Computed values

Within r2SCAN, Ag<sub>6</sub>SbBi in P-6m2 (remark: doubtful) is found to have a mean density of states in a window of roughly ±0.2 eV centred on E<sub>F</sub> of 0.178 states/eV per atom.